First-principles data

With rVV10, we obtain for neutral Bi_Sb in GeBiSbTe4 (space group R3m) (28-atom cell) an average nearest-neighbor outward relaxation at the defect site of 0.043 angstrom and a maximum host-atom displacement Δr_max of 0.098 angstrom.
Calculations on a neutral Sn vacancy (next to 4 Ge) in Sn2SiGe7 (space group Cm) (30-atom cell) with r2SCAN yield an average nearest-neighbor outward relaxation at the defect site of -0.355 angstrom and a maximum host-atom displacement Δr_max of 0.510 angstrom.
With r2SCAN, we obtain for a neutral Co vacancy in CoBi (space group P63/mmc) (32-atom cell) an average nearest-neighbor outward relaxation at the defect site of -0.001 angstrom and a maximum host-atom displacement Δr_max of 0.023 angstrom.
With PBEsol, we obtain for a neutral Te vacancy (next to 3 Pd) in PdPtTe2Se2 (space group P3m1) (24-atom cell) an average nearest-neighbor outward relaxation at the defect site of 0.035 angstrom and a maximum host-atom displacement Δr_max of 0.123 angstrom.
Calculations on neutral V_Cd (next to 3 Se and 1 Te) in Cd3SSeTe (space group P3m1) (24-atom cell) with PBE yield an average nearest-neighbor outward relaxation at the defect site of -0.183 angstrom and a maximum host-atom displacement Δr_max of 0.276 angstrom.
Calculations on neutral V_Sn in SnSi7 (space group P3m1) (32-atom cell) with PBEsol yield an average nearest-neighbor outward relaxation at the defect site of -0.587 angstrom and a maximum host-atom displacement Δr_max of 0.727 angstrom.
With PBEsol, we obtain for a neutral Al vacancy (site 1 of 3) in InAlSb2 (space group Cm) (36-atom cell) an average nearest-neighbor outward relaxation at the defect site of -0.342 angstrom and a maximum host-atom displacement Δr_max of 0.621 angstrom.
Calculations on neutral Zr_Ba in Ba2ZrSnO6 (space group Fm-3m) (40-atom cell) with PBEsol yield an average nearest-neighbor outward relaxation at the defect site of -0.051 angstrom and a maximum host-atom displacement Δr_max of 0.523 angstrom.
With PBEsol, we obtain for neutral V_Sb in In3P2Sb (space group I-4m2) (30-atom cell) an average nearest-neighbor outward relaxation at the defect site of -0.487 angstrom and a maximum host-atom displacement Δr_max of 0.593 angstrom.
With PBE, we obtain for neutral V_B in hexagonal TaB2 (under +0.75% of biaxial strain in the (0001) plane, 24-atom cell) an average nearest-neighbor outward relaxation at the defect site of -0.012 angstrom and a maximum host-atom displacement Δr_max of 0.031 angstrom.
Calculations on neutral V_P in InGaPAs (space group R3m) (28-atom cell) with PBE yield an average nearest-neighbor outward relaxation at the defect site of -0.200 angstrom and a maximum host-atom displacement Δr_max of 0.414 angstrom.
Calculations on neutral V_Zn (site 1 of 3) in MgZn5Se6 (space group Pmm2) (24-atom cell) with r2SCAN yield an average nearest-neighbor outward relaxation at the defect site of -0.038 angstrom and a maximum host-atom displacement Δr_max of 0.133 angstrom.
With PBE, we obtain for a neutral Zr vacancy in HfZrO4 (space group Cmmm) (24-atom cell) an average nearest-neighbor outward relaxation at the defect site of 0.220 angstrom and a maximum host-atom displacement Δr_max of 0.521 angstrom.
Calculations on neutral V_Mo (site 4 of 5) in WMo7N8 (space group Cm) (32-atom cell) with PBE yield an average nearest-neighbor outward relaxation at the defect site of -0.003 angstrom and a maximum host-atom displacement Δr_max of 0.133 angstrom.
Calculations on neutral Mn_Li (site 4 of 4) in Li4Nb3Mn3Te2O16 (space group Cm) (28-atom cell) with r2SCAN (remark: not the ground state) yield an average nearest-neighbor outward relaxation at the defect site of 0.003 angstrom and a maximum host-atom displacement Δr_max of 0.203 angstrom.
With PBEsol, we obtain for a neutral P-on-Ga antisite in GaP (space group R-3m) (under +0.75% of biaxial strain in the (0001) plane, 28-atom cell) an average nearest-neighbor outward relaxation at the defect site of 0.040 angstrom and a maximum host-atom displacement Δr_max of 0.143 angstrom.